Simulation summary

[DFT-PBE] AgCaLaTeO6 (space group F-43m, #216) (remark: doubtful: the gap is so narrow that the bands may be crossed or inverted): theoretical energy band gap = 0.0 eV
[DFT-PBE] Sc3AlO6 (space group R3, #146) (remark: without LO-TO splitting): highest Γ-point phonon frequency = 645 cm-1
[PET-OMat-S (machine-learned potential)] ZnSiPSb (space group Pmm2, #25): Voigt–Reuss–Hill shear modulus = 31.53 GPa, E_Hill = 80.87 GPa, Voigt-Reuss-Hill Poisson ratio ν_VRH = 0.282, longitudinal acoustic velocity (polycrystalline average) = 4.893 km/s, shear sound speed (polycrystalline) = 2.695 km/s, Debye temperature from elastic wave velocities = 312.0 K
[DFT-PBE] In2BAlSb4 (space group P-4m2, #115): formation energy = 0.2 eV/atom